The band of the Si-O stretch of O bonded to Hf and Si (mixed with the Hf-O stretch of O bonded to Hf and Si; one mode per cell) at the reacting site before the step O-Hf(OMe)3* + H2S → O-Hf(OMe)2(SH)* + MeOH (earlier: Hf(OMe)4 monomer binds at O-H and loses OMe as MeOH) on OH-terminated α-cristobalite SiO$_{2}$(101) with 4.9 single Si-OH groups per nm² (cell area 1.6 nm²) was studied in r2SCAN+rVV10 (remark: not checked against measurements), where its infrared intensity (per cell, field normal to the surface) equals 450 km/mol.
The band of the symmetric C-H stretch of CH3 bonded to Si (mixed with the symmetric C-H stretch of CH3 bonded to Ga; one mode per cell) at the reacting site after the step Ga(CH3)3(g) → Ga(CH3)2* + CH3* (at two bonded surface atoms (bare Si and bare Si)) on H-terminated Si(110) (apart from the reaction site) (cell area 1.3 nm²) was studied in r2SCAN+rVV10 (remark: not checked against measurements; the product may have lower forms), where its infrared intensity (per cell, field normal to the surface) equals 7.6 km/mol.